ωB97M-V/SMD//B3LYP-D4 gives the second transition state in the aqueous cleavage of the Si-N bond of Si(NH2)2(OH)-NHSiH3 (a cluster model of silicon nitride) by H3PO4 (1 further explicit water, etchant at 1 mol/L, associative path; at this point: 2 H transfers) a Si-N Wiberg bond order (bond to the leaving group) of 0.78, an intrinsic atomic orbital charge on the central Si of 1.77 e and an intrinsic atomic orbital charge on the leaving N of -1.18 e.
optB88-vdW//rev-vdW-DF2 gives N(CH₃)₂-precovered (3.7 nm⁻²), Si-terminated Mo₃Si(110) with adsorbed Si₃H₈ (1.35 nm² of surface per periodic cell) (remark: the same calculation in rev-vdW-DF2 missed its lab check on clean surfaces; the layer rearranges into a higher form than its reference, and a lower one may exist; an adsorbate has partly split; the search may have missed a lower arrangement of the layer) an adsorption energy (negative if bound) of -1.48 eV.
BEEF-vdW on rev-vdW-DF2 geometries predicts that an ordered monolayer of the thiol C6H5F9S (R-SH → RS* + H*, R = 1H,1H,2H,2H-perfluorohexyl, H* on a surface anion) on clean anatase TiO₂(101) surface (grafting density 2.58 molecules/nm², 1 per simulation cell) (remark: this kind of calculation missed its lab check; such changes were mostly too negative; protons moved, so the layer isn't quite the equation's product) has a change in work function on coating (the step in the vacuum level, with no band bending) of -0.58 eV.
ωB97M-V/SMD//B3LYP-D4 gives wet-etch cleavage of the B–N linkage in B(NH₂)₂–NHB(NH₂)₂ by HF together with H₃O⁺ in aqueous solution, a cluster model for boron nitride (microsolvated by 3 additional H2O, c(preassociated etchant) = 1 mol/L, associative path) (remark: this method missed its lab check; the change with temperature is unreliable; probably overstates the barrier, as another protonated group would leave first) a Gibbs energy barrier at 80 °C (largest rise from the reactants or any minimum reached first) of 74.4 kJ/mol and a log10 of the Eyring rate per bond in s⁻¹ (80 °C, 1 mol/L of preassociated etchant) of 1.9.
harmonic transition-state theory on r²SCAN+rVV10//rev-vdW-DF2 gives the reaction AlH2(hfac)* → AlH2* + hfac* on Al/Cu-terminated θ-CuAl2(101) (hfac: hexafluoroacetylacetonate) (remark: the same calculation in rev-vdW-DF2 missed its lab check on barriers; the saddle has no imaginary mode on a rigid slab; the surface itself rearranges; the barrier may be too low, as DFT didn't follow the whole path; DFT didn't follow the whole path) a log10 of the forward rate constant in s⁻¹ (200 °C) of -3.2, a log10 of the forward rate constant in s⁻¹ (300 °C) of -0.4, a log10 of the forward rate constant in s⁻¹ (400 °C) of 1.7 and a log10 of the reaction probability per collision from the gas (300 °C) of 0.0.
ωB97M-V//r²SCAN+rVV10 predicts that the reaction Ga(C2H5)2* + F* + Zn(C2H5)2(g) → Ga(C2H5)3* + ZnF(C2H5)(g) at a top Ga atom (originally bonded to 5 F) on amorphous GaF3 (1.39 nm² cell) (remark: not checked against measurements; a state may be metastable; one site of one small amorphous model) has a reaction energy of the ligand's uptake of 0.47 eV.
LAK on r²SCAN geometries predicts that a Zn atom (bonded to 4 O; 3.68 Å from the defect) at an O vacancy (charge +2; the missing O was bonded to 1 Ga and 2 Zn; nearest metals Ga at 1.8 Å, Zn at 2.1 Å, Zn at 2.5 Å, Zn at 3.2 Å and Zn at 3.6 Å) in amorphous ternary oxide containing gallium and zinc in a mole ratio of 1 to 5 (remark: such values missed their lab check; a learned potential made the glass) has a quadrupole coupling C_Q of ⁶⁷Zn of -26.2 MHz.
ωB97M-V//r²SCAN+rVV10 predicts that the reaction Mg(THF)2* + 2 F* → Mg vacancy + MgF2(THF)2(g) at a top Mg atom (originally bonded to 5 F) on MgF2(110) (1.58 nm² cell) (remark: not checked against measurements; a state may be metastable) has a desorption energy of the etch product of 4.84 eV.